Calculations on Cr3F7 (C2/m, #12) with r²SCAN+U yield a formation energy of -2.80 eV per atom.

Calculations on LiMgH2(BH4) (P-42m) with DFT-r2SCAN yield a formation energy of -0.21 eV per atom.

Calculations on KMnCl4 (R-3, #148) with DFT-r2SCAN yield a formation energy of -1.66 eV per atom.

With DFT-r2SCAN, we obtain for Cs2NaFeAs2 (Ibam, #72) a formation energy of -0.50 eV per atom.

With DFT-r2SCAN, we obtain for KIn2F7 (Cmmm) a formation energy of -2.87 eV per atom.

Calculations on Ti2NiAl5Si2 (I4/mmm, #139) (spin polarisation off) with DFT-r2SCAN yield a formation energy of -0.45 eV per atom.

With DFT-PBE, we obtain for NaPd3O4 (Pm-3n, #223) a formation energy of -0.74 eV per atom.

Calculations on ZrMn6Ge6 (Immm, #71) with DFT-r2SCAN yield a formation energy of -0.27 eV per atom.